Crystal & Symmetry & Method & Result \\
\hline
CaMgRhIn3 & Pmma & DFT-r2SCAN & ε_2 at 3 eV excluding the intraband (Drude) term 15; ε_2 at 5 eV excluding the intraband (Drude) term 5.9 \\
tetragonal La2Ir2AsPO2 & No. 99 & DFT-r2SCAN & ε_2 at 0.5 eV excluding the intraband (Drude) term 0.27; ε_2 at 0.75 eV excluding the intraband (Drude) term 3.4; ε_2 at 1 eV excluding the intraband (Drude) term 4.1; ε_2 at 1.25 eV excluding the intraband (Drude) term 6.0; ε_2 at 1.5 eV excluding the intraband (Drude) term 6.6; ε_2 at 2 eV excluding the intraband (Drude) term 4.7 \\
Heusler TmCu2In & - & DFT-r2SCAN & ε_2 at 3 eV excluding the intraband (Drude) term 14; ε_2 at 5 eV excluding the intraband (Drude) term 9.0 \\
L12 Mn3Rh & - & DFT-r2SCAN & ε_2 at 3 eV excluding the intraband (Drude) term 16; ε_2 at 5 eV excluding the intraband (Drude) term 8.9 \\
Ti4Rh5Ga & P4/mmm & DFT-r2SCAN & ε_2 at 0.5 eV excluding the intraband (Drude) term 58; ε_2 at 0.75 eV excluding the intraband (Drude) term 37; ε_2 at 1 eV excluding the intraband (Drude) term 26; ε_2 at 1.25 eV excluding the intraband (Drude) term 20; ε_2 at 1.5 eV excluding the intraband (Drude) term 18; ε_2 at 2 eV excluding the intraband (Drude) term 13 \\
rhombohedral Sc2RuGa3 & No. 166 & DFT-r2SCAN & ε_2 at 3 eV excluding the intraband (Drude) term 12; ε_2 at 5 eV excluding the intraband (Drude) term 9.4 \\
monoclinic Mg3Hf2TaN6 & No. 12 & DFT-r2SCAN & ε_2 at 3 eV excluding the intraband (Drude) term 0.80; ε_2 at 5 eV excluding the intraband (Drude) term 3.5 \\
orthorhombic LaSiP & No. 63 & DFT-r2SCAN & ε_2 at 0.5 eV excluding the intraband (Drude) term 11; ε_2 at 0.75 eV excluding the intraband (Drude) term 2.9; ε_2 at 1 eV excluding the intraband (Drude) term 3.1; ε_2 at 1.25 eV excluding the intraband (Drude) term 5.4; ε_2 at 1.5 eV excluding the intraband (Drude) term 5.4; ε_2 at 2 eV excluding the intraband (Drude) term 7.6 \\